DFT results

| Compound | Space group | System | Method | Remark | Result |
|---|---|---|---|---|---|
| Al2HfO5 | Cmcm | - | HSEsol | - | calculated smallest direct band-gap energy E$_g$,dir 6.82 eV; ρ$_{calc}$ 5.98 g cm⁻³; decomposition energy (negative if stable) 105 meV per atom |
| In$_2$VO$_4$(PO$_4$) | Amm2 | - | r2SCAN meta-GGA | - | total magnetic moment per atom 0.00 μB per atom |
| HfTi$_3$O$_8$ (hafnium titanium oxide) | P2$_1$ | - | r2SCAN meta-GGA | - | total magnetic moment per atom 0.00 μB per atom |
| TcIn$_{15}$Al$_{16}$Sb$_{31}$Te | Cm | - | r2SCAN+rVV10 | - | total magnetic moment per atom 0.08 μB per atom |
| (H3O)3Cd3(HCl)3I6ClF2 | Cm | (001) surface | HSE06, as a correction to r2SCAN+rVV10 | from the mean of two unlike faces | HSE06-calculated ionization energy (IE) 6.79 eV; E$_{vac}$ − E$_{CBM}$ (HSE06, most stable face) 3.52 eV |
| Ta2VCdP2S2 | R-3m | - | r2SCAN meta-GGA | - | modulus of elasticity in shear 38 GPa; modulus of elasticity 99 GPa |
| Li$_2$Mo$_3$Te$_4$ (lithium molybdenum telluride) | R3 | (11$\bar{2}$0) surface plane | r2SCAN+rVV10 | - | E$_{surf}$ 0.42 J m⁻² |
| TiVO$_4$(OH) | P2$_1$/c | - | r2SCAN+U+rVV10 | - | formation energy per atom -2.43 eV per atom |
| intermetallic FeCoNiGa | F$\bar{4}$3m | - | r2SCAN meta-GGA | - | modulus of elasticity in shear 80 GPa; modulus of elasticity 210 GPa |
| CsSc$_2$SnTe$_2$ (cesium scandium tin telluride) | P$\bar{3}$m1 | (01$\bar{1}$3) surface plane | r2SCAN meta-GGA | - | E$_{surf}$ 0.38 J m⁻² |
| Zr$_2$Sb$_2$N | P$\bar{3}$m1 | - | r2SCAN meta-GGA | - | formation energy per atom -0.97 eV per atom |
| Ir$_2$Te$_3$S | P6$_3$/mmc | nonmagnetic calculation | r2SCAN+rVV10 | - | ρ$_{calc}$ 9.76 g cm⁻³; E$_{coh}$ 4.60 eV per atom; Fermi-level density of states 0.311 per eV per atom |